Calculated properties

## gaseous SeMe(SiH3), name: methyl(silyl)selenium
B2GP-PLYP-D3(BJ)//ωB97X-D3(BJ) results
remark: not checked against measurements
IP_vert: 8.73 eV
adiabatic IP: 8.48 eV
adiabatic EA with the anion optimized to a complex of weakly interacting fragments: 0.03 eV
vertical detachment energy (VDE) of the anion as a loosely bound fragment complex: 2.69 eV

## gaseous Zn(EtCp)2, name: bis(ethylcyclopentadienyl)zinc
B2GP-PLYP-D3(BJ)//ωB97X-D3(BJ) results
remark: not checked against measurements
IP_vert: 7.40 eV
adiabatic IP: 7.06 eV
AEA (anion rearranges): 0.48 eV
VDE of the rearranged anion: 1.79 eV

## gaseous SiF2, name: silicon difluoride
B2GP-PLYP-D3(BJ)//ωB97X-D3(BJ) results
IP_vert: 11.07 eV
adiabatic IP: 10.64 eV
EA_ad: 0.27 eV

## gaseous InH2I, name: dihydridoiodoindium
B2GP-PLYP-D3(BJ)//ωB97X-D3(BJ) results
remark: not checked against measurements
IP_vert: 9.35 eV
adiabatic IP: 8.91 eV
EA_ad: 1.14 eV

## gaseous Al(NEt2)3, name: tris(diethylamido)aluminium
PBE0-D3(BJ)//ωB97X-D3(BJ) results
IP_vert: 7.18 eV

## gaseous GeBr2I2, name: dibromodiiodogermane
PBE0-D3(BJ)//ωB97X-D3(BJ) results
IP_vert: 9.43 eV

## gaseous MoSCl3, name: trichlorosulfidomolybdenum
ωB97M-V//ωB97X-D3(BJ) results
remark: not checked against measurements
IP_vert: 8.60 eV
adiabatic IP: 8.37 eV
vertical electron affinity: 2.86 eV
EA_ad: 3.27 eV
vertical detachment energy of the anion: 3.51 eV

## gaseous SiH2FI, name: fluoroiodosilane
PBE0-D3(BJ)//ωB97X-D3(BJ) results
IP_vert: 10.01 eV
adiabatic IP: 9.71 eV